crystal & space group & method & cell volume per atom [Å^3/atom] \\
\hline
PdNi$_{3}$ & Fmmm & PET-OMat-S (machine-learned potential) & 12.0 \\
ZnHg$_{3}$CdTe$_{5}$ & R3m & r2SCAN & 34.0 \\
B$_{7}$P$_{2}$As$_{3}$Sb$_{2}$ & R3m & PET-MAD-S 1.6 (machine-learned potential) & 14.3 \\
Co3Al2B2 & Cmmm & PET-OMat-S (machine-learned potential) & 9.8 \\